InCp adsorbed on hydroxylated α-Al2O3(0001), with 15.3 bridging OH per nm², molecular adsorption, coverage 0.73 nm⁻²; ωB97M-V//r2SCAN+rVV10 (remark: not checked against measurements); adsorption energy (negative if bound) -0.61 eV
clean (0001) surface of ruthenium, reaction CoCp(CO)2 → C7H4CoO2* + H* (by C-H scission; CoCp(CO)2 = dicarbonyl(cyclopentadienyl)cobalt) at a full inhibitor layer of butanethiol (bound by BuSH → C4H9S* + ½ H2; 5.7 per nm²), lateral cell area: 1.57 nm²; r2SCAN+rVV10 (remark: not checked against measurements; the inhibitors move aside, over an unknown barrier); reaction energy (from the separated reactants to the adsorbed products) 1.80 eV
amorphous 1:3:2 indium-gallium-zinc oxide, O atom (bonded to 3 Ga; 2.63 Å from the defect) at interstitial H (charge -1; as a hydroxyl; nearest metals Zn at 2.4 Å, In at 2.7 Å, Ga at 2.7 Å, Zn at 2.7 Å and In at 2.8 Å); r2SCAN (remark: not checked against measurements; a learned potential made the glass; metals trap two of the electrons, and in HSE06 such forms are almost never as stable as charge +1; includes a lasting rearrangement of the glass; without the cell's charged background, about 0.2 eV higher per unit of positive charge; with the core hole its sign may differ); initial-state O 1s binding-energy shift (relative to its element's mean in the defect-free film) 0.34 eV; initial-state O 1s binding-energy shift (relative to the same atom without the defect) -0.01 eV
the gas-phase reaction SeMe(nPr) → SeMe + nPr; r2SCAN-D4//PBE0-D3(BJ); bond dissociation enthalpy at 298 K 236.1 kJ/mol
Ir (Fm-3m), hop of a single Si impurity into an adjacent Ir vacancy, jump vector (0, 0.5, 0.5) in fractional coordinates, jump length 2.72 Å; RPBE (remark: not checked against measurements); energy barrier 0.16 eV
(La_Hf, V_O) defect pair at the 180° domain wall parallel to (010) in the polar orthorhombic Pca2₁ phase of HfO2, for a complex in the +1 charge state at (0, 0, 0) and (-0.25, -0.25, 0.25) of the nonpolar parent cell, one per 53 Å² of wall, 3-fold oxygen site, tetragonal distortion inverted, polar layers in registry, Pbca-like wall advancing as O moves through the cation plane; LDA on r2SCAN+rVV10 geometries (remark: not checked against measurements; uncorrected for its images' field, which can attract the wall); barrier for the wall to step through the defect (easier direction) 0.601 eV; barrier for the wall to step through the defect (harder direction) 0.623 eV; highest overall climb for the wall to pass the defect (easier direction) 1.046 eV; highest overall climb for the wall to pass the defect (harder direction) 1.046 eV
Si3Ge (P-4m2) with B on 6.25% of the Ge sites (7.5×10²⁰ cm⁻³), ordered alloy, periodic array of neutral dopants, at the undoped r2SCAN lattice, no spin-orbit coupling; TASK on r2SCAN geometries (remark: the same calculation in HSE06 missed its lab check); calculated change in the band gap on doping (between the host-like band edges) 0.009 eV
low-density non-crystalline InGaZnO4 (mass density 5.24 g/cm³), O atom (bonded to 1 In and 2 Ga; 3.73 Å from the defect) at an O vacancy (charge 0; the missing O was bonded to 1 In and 2 Zn; nearest metals Zn at 1.6 Å, In at 1.8 Å, Zn at 2.1 Å, Zn at 3.8 Å and In at 4.0 Å); r2SCAN (remark: not checked against measurements; a learned potential made the glass; with the core hole its sign may differ); initial-state O 1s binding-energy shift (relative to its element's mean in the defect-free film) 0.54 eV; initial-state O 1s binding-energy shift (relative to the same atom without the defect) 0.06 eV
aqueous cleavage of the B-N bond of B(OH)2-NHBH2 (a cluster model of boron nitride) by HF2⁻, 3 additional explicit H₂O, etchant at 1 mol L⁻¹, associative reaction path; PBE0-D3(BJ)/SMD//B3LYP-D4 (remark: this method missed its lab check; in ωB97M-V/SMD it lies below a neighboring minimum, so is no barrier from that side); Gibbs energy of the third transition state relative to the separated reactants (B-N breaks, 25 °C) 62.0 kJ/mol
reaction Rh(C2H4)2(acac)(g) + 3 H2O(g) → Rh(s) + 2 C2H4(g) + 5 CO(g) + 13/2 H2(g), acac: acetylacetonate; RPBE//rev-vdW-DF2 (remark: this method missed its lab check, putting depositions too far uphill); electronic reaction energy 7.17 eV; reaction free energy with each gas at 1 bar (200 °C) -0.75 eV; reaction free energy with each gas at 1 bar (300 °C) -2.06 eV; reaction free energy with each gas at 1 bar (400 °C) -3.37 eV
gas-phase reaction GaMe3 + NH3 → GaMe2(NH2) + CH4; transition-state theory on CCSD(T)//PBE0-D3(BJ) (remark: not checked against measurements; the barrier from the reactants' complex may be much higher); log10 of the rate per molecule in s⁻¹ under 100 Pa of the co-reactant (200 °C) -5.8; log10 of the rate per molecule in s⁻¹ under 100 Pa of the co-reactant (300 °C) -4.3; log10 of the rate per molecule in s⁻¹ under 100 Pa of the co-reactant (400 °C) -3.2
dissociation of MoO2Cl(OH)⁻ into MoO2(OH) and Cl⁻ in the gas phase; ωB97M-V//ωB97X-D3(BJ) (remark: not checked against measurements); dissociation energy at 0 K 2.82 eV
bare AlN (10-10) substrate, O atom (bonded to C, and to Al of the surface) of intact adsorbed HCOOH, adsorption density 1.08 nm⁻²; HSE06 ΔSCF on r2SCAN+rVV10 geometries (remark: its lab check passed, but had no case like this; at best metastable, as a reacted form is lower); core-level O 1s binding energy (from the vacuum level of the adsorbate-free surface, calibrated to one measured line) 535.37 eV
F interstitial in 1:1:4 (In:Ga:Zn) amorphous In-Ga-Zn oxide, site of a twofold-coordinated fluoride anion at charge -1, F–Zn distances of 1.93 and 2.15 Å, Fermi energy at the conduction band edge, with respect to ½F2; HSE06 (relaxed in HSE06) (remark: a learned potential made the glass; not checked against measurements; one site in one model); formation energy (charge -1) -3.09 eV
polar orthorhombic HfO2 (space group 29) with a cation-site Ce fraction of 6.25%, (001) film, in-plane biaxial strain +2%, a single quasi-random Hf30Ce2O64 configuration; r2SCAN+rVV10 (remark: not checked against measurements); lattice constant a 5.357 Å; lattice constant b 5.147 Å; lattice constant c 5.013 Å
amorphous SiO2 surface bearing 4.1 OH groups per nm², reaction O-H* + MoCp2H2 → O-MoH(C5H5)2* + H2 (MoCp2H2 = bis(cyclopentadienyl)dihydridomolybdenum) at a full inhibitor layer of bis(dimethylamino)dimethylsilane (bound by SiMe2(NMe2)2 + H* → SiC4H12N* + C2H7N; 2.1 per nm²), lateral cell area: 1.45 nm²; HSE06-D3(BJ)//r2SCAN+rVV10 (remark: not checked against measurements; one patch of a glass that a learned potential made; the slab has a lower form); reaction energy (from the separated reactants to the adsorbed products) 0.44 eV
HfF4(100), reaction HfH* + F* + SiH4(g) → HfH2* + SiH3F(g) at a top Hf atom (originally bonded to 6 F), 1.52 nm² cell; ωB97M-V//r2SCAN+rVV10 (remark: not checked against measurements); reaction energy of the ligand's uptake 0.92 eV
gaseous Mn(MeCp)(CO)2, name: dicarbonyl(methylcyclopentadienyl)manganese; PBE0-D3(BJ)//ωB97X-D3(BJ) (remark: not checked against measurements; a ground state's spin is unsure); vertical ionization energy 6.82 eV; vertical electron affinity 0.93 eV; adiabatic electron affinity 1.28 eV
reaction Mo(N(CH3)2)4* + H* → Mo(N(CH3)2)3* + HN(CH3)2* on Mo(110) precovered with 4.6 H per nm², simulation cell of 1.75 nm² in the surface plane; harmonic transition-state theory on RPBE//rev-vdW-DF2 (remark: may be too fast, as any rise to the separated fragments isn't counted); log10 of the forward rate constant in s⁻¹ (200 °C, per site at unit coverages) -2.8; log10 of the forward rate constant in s⁻¹ (300 °C, per site at unit coverages) -0.1; log10 of the forward rate constant in s⁻¹ (400 °C, per site at unit coverages) 1.9
amorphous InZnO_x (In/Zn = 1/1), O atom (bonded to 1 In and 3 Zn; 2.97 Å from the defect) at an O vacancy (charge 0; the missing O was bonded to 4 In; nearest metals In at 1.7 Å, In at 2.2 Å, In at 2.3 Å, In at 2.6 Å and Zn at 3.1 Å); r2SCAN (remark: not checked against measurements; a learned potential made the glass; includes a lasting rearrangement of the glass; with the core hole its sign may differ); initial-state O 1s binding-energy shift (relative to its element's mean in the defect-free film) 0.04 eV; initial-state O 1s binding-energy shift (relative to the same atom without the defect) -0.07 eV
single Au atom on freestanding monolayer 1H-MoS2 with one Mo and its six coordinating S atoms removed; RPBE on r2SCAN+rVV10 geometries (remark: the same calculation in r2SCAN+rVV10 missed its lab check; the empty opening is metastable); binding energy (at its deepest site, against the free atom, positive if bound) 4.85 eV; energy relative to an adatom on the pristine sheet (at its deepest site) -4.52 eV
rutile (TiO2), tantalum interstitial (Ta_i), chemical potentials referenced to the elemental phases; r2SCAN with HSE06 band edges (remark: a lower state may be missing; an unsure finite-size correction; the guest may have taken a host atom's site; not checked against measurements); formation energy with Fermi level in mid gap -6.74 eV; most stable charge with Fermi level in mid gap 5 e
Ni3Si (Pm-3m), Si–vacancy pair on the Ni sublattice; RPBE (remark: the same calculation in r2SCAN missed its lab check on diffusion in compounds; uses lower magnetic states in which it wasn't relaxed); effective formation energy (stoichiometric crystal at 300 °C) 2.24 eV
Ge (Fd-3m), Ti_Ge at the ISF on the (111) plane, 0 charge state, referenced to the corresponding site in the bulk; r2SCAN (VASP) (remark: not checked against measurements); site energy (0.4 Å from the fault's middle, in hexagonal stacking) -0.177 eV; site energy (2.9 Å from the fault's middle, in hexagonal stacking) -0.126 eV; site energy (3.7 Å from the fault's middle, in cubic stacking) -0.057 eV; site energy (10.3 Å from the fault's middle, in cubic stacking) -0.002 eV
gaseous GaH2(NH2), name: amidodihydridogallium; PBE0-D3(BJ)//ωB97X-D3(BJ) (remark: not checked against measurements); adiabatic ionization energy 9.05 eV
CH3CCH* on Al-terminated Al3Ti(110); r2SCAN+rVV10//rev-vdW-DF2 (remark: the same calculation in rev-vdW-DF2 missed its lab check); adsorption energy (negative if bound) -2.17 eV; formation energy (against CH4(g) and H2(g)) 3.14 eV
bare NiAl(110), Br atom (bonded to Al and 2 Ni of the surface; one of 2 alike) of reacted Br2 (split into 2 × Br (on Al and Ni)), coverage 1.08 per nm²; r2SCAN+rVV10 (remark: other products may be lower); bond length Br-Al (to the surface) 2.52 Å; shortest bond length Br-Ni (to the surface) 2.54 Å; longest bond length Br-Ni (to the surface) 2.57 Å; height above the adsorbate-free surface's top heavy atom 1.9 Å
H-terminated Si(100)-(2×1) (one H per dimer atom), C atom (in C4F5; bonded to 2 F and C; 3.4 Å above the adsorbate-free surface's top heavy atom) of reacted hexafluorobutadiene (split into C4F5 (on Si) and F (on Si)), adsorption density 0.85 nm⁻²; r2SCAN on r2SCAN+rVV10 geometries (remark: other products may be lower); Bader charge of C (ground state) 1.04 e
bare Si0.5Ge0.5(100), with buckled dimers (p(2×2)), one impact of a neutral 50 eV Ar atom, incident at 75° from the normal, on a line that passes 1.98 Å from Ge at the top and 1.95 Å from Si 0.9 Å below the top, slab at 0 K, depths below the host's highest atom, negative above it; r2SCAN molecular dynamics (remark: one trajectory, not a mean); distance from the projectile to its nearest atom (at 26.3 fs) 2.27 Å; distance from the projectile to its nearest atom (at 30.6 fs) 2.63 Å; distance from the projectile to its nearest atom (at 50.2 fs) 2.06 Å; distance from the projectile to its nearest atom (at 69.2 fs) 2.71 Å; distance from the projectile to its nearest atom (at 94.7 fs) 2.53 Å; distance from the projectile to its nearest atom (at 116 fs) 3.89 Å
one adsorbed Cu atom at an A-type step (square microfacet) of Cu(111) with an alternating Cu–Ti step edge; transition-state theory on RPBE with PBEsol's prefactor (remark: the same calculation in r2SCAN+rVV10 missed its lab check on barriers; the added element's arrangement is assumed; the prefactor is assumed, and may be tenfold off; only a scale, as the barrier is under 3 kT); rate per path of descending the step by exchange (250 °C) 1.6e+11 s⁻¹; rate per path of descending the step by exchange (400 °C) 2.8e+11 s⁻¹
a-SiC:H with 42 at.% H (modeled as Si40C44H60), one CO2 molecule, in the limiting constriction of one cell, whose centre lies 1.55 Å from the nearest atom of the undistorted network, shortest contact 1.92 Å for O···H; transition-state theory on r2SCAN+rVV10 (remark: not checked against measurements; the glass is a bond-switching model; for the intact gas, which may also react with the glass; uncertain by an order of magnitude or more; a real film may be far more permeable); log10 of the permeability in mol/(m s Pa) (that cell's, dilute gas, 25 °C) -53.0; log10 of the permeability in mol/(m s Pa) (that cell's, dilute gas, 200 °C) -39.3; log10 of the permeability in mol/(m s Pa) (that cell's, dilute gas, 400 °C) -32.3
amorphous InGaO_x (In/Ga = 3/1), O atom (bonded to 4 In; 3.74 Å from the defect) at an O vacancy (charge 0; the missing O was bonded to 3 In and 1 Ga; nearest metals In at 1.9 Å, In at 2.2 Å, In at 2.5 Å, Ga at 3.1 Å and Ga at 3.5 Å); r2SCAN (remark: not checked against measurements; a learned potential made the glass; it may ionize in a larger cell; includes a lasting rearrangement of the glass; with the core hole its sign may differ); initial-state O 1s binding-energy shift (relative to its element's mean in the defect-free film) -0.14 eV; initial-state O 1s binding-energy shift (relative to the same atom without the defect) -0.53 eV